DFT results

1. BiSbTe₃, nanosheet, in-plane εxx = εyy = +0.8%: PBEsol+D3 energy relative to the unstrained cell 0.824 meV/atom, mean in-plane stress, positive in tension 0.624 N/m
2. CuPt-ordered InGaAs2 (space group R3m), -1% biaxial strain in the (0001) plane: PET-OMAD-S (machine-learned potential) energy relative to the unstrained cell 2.018 meV/atom, mean in-plane stress, positive in tension -1.250 GPa
3. Nb2Ti2CN3 (space group Cmmm), -0.75% uniaxial strain along [001]: PET-OMat-S (machine-learned potential) energy relative to the unstrained cell 0.649 meV/atom, uniaxial stress, positive in tension -2.734 GPa
4. In₄Al₂P₃Sb₃ (space group Cm), +3.6% uniaxial deformation along [100], cell otherwise fixed: PBE energy relative to the unstrained cell 9.714 meV/atom, uniaxial stress, positive in tension 2.926 GPa
5. InGaAlSb3 (space group Imm2), +1% uniaxial strain along [001], other dimensions held: PET-MAD-S 1.6 (machine-learned potential) energy relative to the unstrained cell 0.686 meV/atom, uniaxial stress, positive in tension 0.686 GPa
6. ZrTaNbN₃ (space group Amm2), +1.5% uniaxial deformation along [100]: PET-OMat-S (machine-learned potential) energy relative to the unstrained cell 3.323 meV/atom, uniaxial stress, positive in tension 6.203 GPa
7. Ni4GeSi3 (space group R3), +3% biaxial strain in the (10-10) plane, other dimensions held: PET-OMat-S (machine-learned potential) energy relative to the unstrained cell 21.02 meV/atom, mean in-plane stress, positive in tension 8.648 GPa
8. Si₂GeN₄ (space group P2₁/m), +2% uniaxial deformation along [100]: PBE (remark: doubtful: it includes the strain energy of another functional's geometry) energy relative to the unstrained cell -1.891 meV/atom
9. Ga2Al2SbPAs2 (space group Aem2), -4.5% biaxial strain in the (010) plane: PBEsol energy relative to the unstrained cell 44.69 meV/atom, mean in-plane stress, positive in tension -6.670 GPa
10. Ruddlesden-Popper Sr2HfO4 (space group I4/mmm), +2% uniaxial strain along [100]: PBE energy relative to the unstrained cell 4.020 meV/atom, uniaxial stress, positive in tension 4.204 GPa
11. Cr3SiO8 (space group Pmmm), +0.8% uniaxial strain along [001]: PET-OMat-S (machine-learned potential) energy relative to the unstrained cell 0.729 meV/atom, uniaxial stress, positive in tension 3.147 GPa
12. zinc aluminate spinel, +2.25% uniaxial deformation along [111], cell otherwise fixed: PBEsol energy relative to the unstrained cell 5.442 meV/atom, uniaxial stress, positive in tension 8.395 GPa
13. TaWS3Se, sheet, +2% uniaxial strain in its plane, at right angles to a shortest lattice vector, other dimensions held: PET-OMAD-S (machine-learned potential) energy relative to the unstrained cell 3.901 meV/atom, uniaxial stress, positive in tension 2.022 N/m
14. rock-salt ZnO (space group Fm-3m), +4.5% shear strain between [110] and [001]: rigid-ion Morse (force field) energy relative to the unstrained cell 7.072 meV/atom, shear stress 5.566 GPa
15. Al₂InGaTeSe₃, nanosheet, in-plane εxx = εyy = -1%: LDA energy relative to the unstrained cell 1.764 meV/atom, mean in-plane stress, positive in tension -0.907 N/m
16. cubic strontium titanium trioxide (space group Pm3̄m), (001) plane strained biaxially by +3%: PBE energy relative to the unstrained cell 21.93 meV/atom, mean in-plane stress, positive in tension 8.920 GPa
17. cubic barium metatitanate, shear strain of +3.6% between the [110] and [001] directions: rigid-ion Morse (force field) energy relative to the unstrained cell 6.773 meV/atom, shear stress 4.702 GPa
18. SiO₂ (silicon(IV) oxide) (space group P3₁21), under biaxial strain of +3.6% in the (0001) plane, other dimensions fixed: PET-OMAD-S (machine-learned potential) energy relative to the unstrained cell 8.256 meV/atom, mean in-plane stress, positive in tension 2.660 GPa
19. CoNiGeSi (space group Pm), -2.4% uniaxial deformation along [100]: MACE-MPA-0 (machine-learned potential) energy relative to the unstrained cell 4.195 meV/atom, uniaxial stress, positive in tension -4.535 GPa
20. AlVC₂ (space group P3m1), under biaxial strain of +2% in the (0001) plane, other dimensions fixed: PET-OMat-S (machine-learned potential) energy relative to the unstrained cell 13.67 meV/atom, mean in-plane stress, positive in tension 9.220 GPa
21. CaPt₂Al₉ (space group P6/mmm), (0001) plane strained biaxially by -1%: MACE-MPA-0 (machine-learned potential) energy relative to the unstrained cell 1.791 meV/atom, mean in-plane stress, positive in tension -1.578 GPa
22. CdHgAsI (space group R3m), (112̄0) plane strained biaxially by +0.75%: PBE energy relative to the unstrained cell 0.193 meV/atom, mean in-plane stress, positive in tension 0.186 GPa
23. In₂GaAlO₆ (space group Cm), (001) plane strained biaxially by +1%: LDA energy relative to the unstrained cell 1.582 meV/atom, mean in-plane stress, positive in tension 2.248 GPa
24. wurtzite InN (space group P63mc), +1% biaxial strain in the (0001) plane: PBE+D3 energy relative to the unstrained cell 2.079 meV/atom, mean in-plane stress, positive in tension 2.094 GPa
25. ordered Mg₀.₅Zn₀.₅O (space group P3m1), under biaxial strain of +1.5% in the (0001) plane, other dimensions fixed: optB88-vdW energy relative to the unstrained cell 5.147 meV/atom, mean in-plane stress, positive in tension 4.161 GPa
26. Sc₂TaNbO₈ (space group P2), shear strain of +4.5% between the [010] and [100] directions: r²SCAN energy relative to the unstrained cell 5.437 meV/atom, shear stress 3.313 GPa
27. ScZnAlO4 (space group R3m), -1% biaxial strain in the (0001) plane: MACE-MPA-0 (machine-learned potential) energy relative to the unstrained cell 2.099 meV/atom, mean in-plane stress, positive in tension -3.065 GPa
28. In₂GaAlN₄ (space group Pm), (010) plane strained biaxially by +2%: GFN1-xTB (tight binding) energy relative to the unstrained cell 5.601 meV/atom, mean in-plane stress, positive in tension 3.001 GPa
29. ordered Zr₀.₂₅Ti₀.₇₅O₂ (space group Cm), (100) plane strained biaxially by +1.6%: LDA energy relative to the unstrained cell 5.277 meV/atom, mean in-plane stress, positive in tension 4.240 GPa
30. ordered Cd₀.₅Zn₀.₅Te (space group R3m), shear strain of +1.2% between the [11̄00] and [0001] directions: PET-OMat-S (machine-learned potential) energy relative to the unstrained cell 0.210 meV/atom, shear stress 0.172 GPa
31. Li₂BiNbO₆ (space group R3̄), (0001) plane strained biaxially by -0.5%: PET-MAD-S 1.6 (machine-learned potential) energy relative to the unstrained cell 0.415 meV/atom, mean in-plane stress, positive in tension -1.184 GPa
32. Si2GeSn (space group Pmma), +1.6% uniaxial strain along [100]: SevenNet-0 (machine-learned potential) energy relative to the unstrained cell 1.066 meV/atom, uniaxial stress, positive in tension 0.883 GPa